DFT results

We ran r2SCAN meta-GGA on ScRhSn (space group P-62m) and found that its theoretical energy gap is 0.00 eV. When Lu7ThV5Re2OsB32 (space group Pm) is calculated with HSE06 hybrid DFT, the theoretical energy gap is 0.00 eV. We ran Meep, on r2SCAN with the gap of HSE06 on double perovskite Ba2InNbO6 and found that its wire-grid polarizer extinction ratio at 193 nm is 40.0 dB and its transmittance of the wire-grid polariser at a wavelength of 193 nm is 19 %. When a (2 1 1)-oriented surface of marshite (CuI) is calculated with r2SCAN meta-GGA, the surface formation energy is 0.17 J m⁻². We ran r2SCAN meta-GGA on a (2 1 0)-oriented surface of Li2CuBi (space group F-43m) and found that its E_vac − EF is 3.64 eV. We ran r2SCAN meta-GGA on Ag3Ge5As2P4 (space group I-42m) and found that its volume per atom is 20.6 Å³/atom. When Ti4TaB4N3 (space group P-3m1) is calculated with DFT (PBEsol), the magnetic moment per atom is 0.00 μ_B/atom. We ran r2SCAN+rVV10 on a (1 1 4)-oriented surface of Zr3Co3CuSnBi2 (space group Imm2) (ISPIN = 1) (remark: may be polar) and found that its surface formation energy is 1.84 J m⁻². When KPaO3 (space group R-3c) is calculated with r2SCANh, the volume per atom is 16.3 Å³/atom. We ran HSE06 hybrid DFT on tetragonal perovskite PbTiO3 and found that its theoretical energy gap is 3.21 eV. We ran r2SCAN meta-GGA on SrMg3Cd2 (space group P6/mmm) and found that its magnetic moment per atom is 0.00 μ_B/atom. We ran Boltzmann equation in the hybrid HSE06 on AlRhO3 (space group P63/mmc) (temperature: 300) and found that its orientation-averaged phonon thermal conductivity at 300 K calculated with the HSE06 hybrid functional is 102.2 W m-1 K-1, its smallest principal value of the HSE06 BTE lattice thermal conductivity tensor at 300 K is 39.19 W m-1 K-1, its max/min LTC anisotropy at 300 K (DFT-HSE06 + BTE) is 3.41, its mean relative phonon linewidth at 300 K (BTE, HSE06) is 0.38 % and its κC/(κP + κC) at 300 K (phonon BTE, HSE06) is 0.28 %. When Hg2ZrTe2 (space group R3m) is calculated with r2SCAN+rVV10, the volume per atom is 29.2 Å³/atom. We ran r2SCAN+rVV10 on NaGa(CN2)2 (space group Pnma) and found that its ρ is 2.83 g cm⁻³, its energy above the lowest-energy combination of other phases is 67 meV/atom and its atomisation energy per atom is 5.16 eV/atom. We ran r2SCAN meta-GGA on VCoSi (space group F-43m) and found that its ΔEf is -0.53 eV/atom. We ran r2SCAN meta-GGA on a (1 0 0)-oriented surface of pyrite-type CdSe2 (space group Pa-3) and found that its VBM depth below vacuum is 5.16 eV. When a (1 1 0)-oriented surface of Al2SnTe (space group I-42d) is calculated with r2SCAN meta-GGA, the VBM depth below vacuum is 4.83 eV. We ran r2SCAN meta-GGA on BaMgPt2O6 (space group C2221) and found that its ρ is 7.16 g cm⁻³, its energy above the lowest-energy combination of other phases is -25 meV/atom and its atomisation energy per atom is 4.91 eV/atom. When CsF3 (space group R-3m) is calculated with r2SCAN meta-GGA, the ρ is 4.09 g cm⁻³, the energy above the lowest-energy combination of other phases is -31 meV/atom and the atomisation energy per atom is 2.41 eV/atom. When K2CuVSe2S2 (space group Fdd2) is calculated with HSE06 hybrid DFT, the theoretical smallest direct band-gap energy Eg,dir is 1.96 eV. We ran HSE06 hybrid DFT on InGaS2 (space group R3m) and found that its magnetic moment per atom is 0.00 μ_B/atom. We ran r2SCAN meta-GGA on Ba5Au(PO4)3 (space group P63/m) and found that its theoretical smallest direct band-gap energy Eg,dir is 2.70 eV. We ran r2SCAN meta-GGA on the (010) surface of K3Ga2N3 (space group Cmcm) and found that its surface formation energy is 0.12 J m⁻². We ran r2SCAN meta-GGA on Ta (space group P6/mmm) and found that its ρ is 16.11 g cm⁻³, its atomisation energy per atom is 7.84 eV/atom and its D(EF) is 0.858 per eV per atom. When Ta (Im-3m) is measured, the density is 16.6 g/cm³ (bulk) and the cohesive energy is 8.089 eV per atom (sublimation energy).